According to r2SCAN meta-GGA, ordered In0.25Ga0.75Te0.5Se0.5 (space group P3m1, #156) (remark: doubtful: the gap is so narrow that the bands may be inverted) has a directionally averaged hole effective mass (harmonic mean) of 0.185 m_e.
According to DFT (PBE), a two-dimensional (2D) nanosheet of AgCl has a CBM depth below vacuum of 4.67 eV.
At the DFT (PBEsol) level, SrTaP2Cl (space group Ima2, #46) (under biaxial strain of +3.6% in the (001) plane, other dimensions fixed) shows an energy relative to the unstrained structure of 32.21 meV per atom and an average in-plane normal stress (+ tensile, − compressive) of 5.864 GPa.
At the HSE06@PBE level, ordered Si0.5Ge0.5 (space group Pm, #6) (+0.8% [010] uniaxial strain) shows a theoretical smallest direct gap of 0.787 eV.